Computed values

Eu4SrO5 [No. 87]
functional: PBE+U
volume: 17 A^3/atom

Cd3ZnS2Se2 [No. 8]
functional: LDA
volume: 25 A^3/atom